{"formula": "LaYO2(O2)", "sg": "#8", "xc": "DFT-r2SCAN", "maximum directional lattice thermal conductivity at 300 K from the Boltzmann transport equation with r2SCAN [W/mK]": 9.39}
{"formula": "ordered Mg0.4Cd0.2Zn0.4Te", "sg": "#5", "case": "temperature: 300", "xc": "r2SCAN+rVV10", "maximum directional lattice thermal conductivity at 300 K from the Boltzmann transport equation with r2SCAN [W/mK]": 6.61, "lattice contribution to the thermal conductivity at 300 K (directional average, single isotope per element, r2SCAN + BTE) [W/mK]": 6.48, "fractional four-phonon contribution to the inverse lifetime of heat-carrying phonons at 300 K from Boltzmann transport theory at the r2SCAN level [%]": 17.3, "cutoff MFP giving half of the total lattice thermal conductivity at 300 K by the BTE with the r2SCAN meta-GGA [nm]": 246.6, "κL along a at 300 K (BTE, r2SCAN) [W/mK]": 6.49, "lattice contribution to the thermal conductivity along b at 300 K (Boltzmann transport, r2SCAN meta-GGA) [W/mK]": 6.08}